Computed values

Compound	Symmetry	Method	Result
CsCr3S3	P6_3/m, hexagonal	HSE	calculated least direct gap 1.87 eV
NiCr2O4	Ima2	r²SCAN+U shifted to the HSE06 gap	refractive index at long wavelengths 2.13; electronic permittivity 4.54; refractive index at 589 nm 2.19; birefringence at long wavelengths 0.026; birefringence at 589 nm 0.032; Abbe number 25